Calculations on alpha-MoO3 (space group Pnma) with vdW-DF-cx yield a hole effective mass (harmonic mean over directions) of 1.637 mₑ.